Pt4AlSi [P21/m] by r²SCAN => net magnetization 0.00 μB per atom
RbGaH2 [Pnma] by GGA-PBE => mass density 3.16 g/cm3, energy above the lowest-energy combination of other phases -34 meV atom⁻¹, E_coh 2.20 eV/atom
Sr4NiRe2O12 [R-3m] by r²SCAN+U => mass density 6.85 g/cm3
NH4FeSe2 [C2/m] by r²SCAN+rVV10 => mass density 3.50 g/cm3, energy above the lowest-energy combination of other phases -91 meV atom⁻¹, E_coh 3.47 eV/atom
NaB2CN [Pmc21] by r²SCAN => volume 10.6 Å³ per atom
Sc3Ti [P63/mmc] by GGA-PBE => volume 22.6 Å³ per atom
KNi3Be2Sb2 [R-3m] by r²SCAN+rVV10 => calculated bandgap energy 0.00 eV
RbCoO2 [P21/c] by r²SCAN+U+rVV10 => net magnetization 0.00 μB per atom
BaCrCl4 [I4/mcm], double counting: following, kelvin: 600 by PBEsol+DMFT at 600 K => minimum of the magnetic-ion character at the VBM and at the CBM (DMFT, 0 if gapless or if the gap is set by a wide band) 77 %, mean persistent Cr moment (DMFT) 4.0 μB
PbSn2IF5 [Cm] by GGA-PBE => calculated minimum direct band gap 3.28 eV
KPdCrF6 [R-3m], transition: Néel by LDA force theorem, mean field => Néel temperature in the mean-field approximation (force theorem) 414 K
pyrite-type OsTe2, ISPIN = 1 by r²SCAN => bulk modulus B0 140 GPa